Ti$_2$Ru (space group I4/mmm, tetragonal) / r²SCAN / density of states within about 0.2 eV of the Fermi energy 0.971 states/eV per atom / average band velocity magnitude at E$_F$ 3.149 10⁵ m/s / direction-averaged Drude plasma frequency 4.534 eV / basal-plane Drude plasma energy ħω_p 5.127 eV / unscreened plasma frequency along c 3.017 eV / mean ρ$_0$ × λ over crystal directions 9.230 10⁻¹⁶ Ω m²
CaCoGeSi$_2$ (space group I4mm, tetragonal) / PET-OMat-S (machine-learned potential) / formation energy per atom -0.4 eV/atom
LiZnAsO$_4$ (space group I$\bar{4}$, tetragonal) / r²SCAN / hole eff. mass (directional harmonic avg.) 3.109 m₀
InSbS$_3$ (space group C2/m, monoclinic), biaxial ε$_∥$ = +1%, (100) plane / DD-RSH-CAM / computed band-gap energy 1.8 eV
RuPtAl2 (space group P4/mmm) / PBEsol / unscreened plasma frequency along c 5.056 eV / mean ρ$_0$ × λ over crystal directions 19.86 10⁻¹⁶ Ω m² / resistivity–mean free path product in the basal plane 21.00 10⁻¹⁶ Ω m² / ρ$_0$ × λ (∥ c) 17.91 10⁻¹⁶ Ω m² / Poisson's ratio (Voigt–Reuss–Hill average) 0.279 / longitudinal wave velocity of the polycrystalline aggregate 5.854 km/s
orthorhombic nickel germanide / OFR2 / density of states within about 0.2 eV of the Fermi energy 0.310 states/eV per atom
Zr$_4$PdAu (space group I422, tetragonal) / PBEsol / lowest ω$_{opt}$(Γ) (< 0 if imaginary) 96.61 cm⁻¹
ordered In$_{0.25}$Al$_{0.25}$Ga$_{0.5}$As$_{0.25}$Sb$_{0.75}$ (space group Pm, monoclinic) / LDA / formation energy per atom -0.2 eV/atom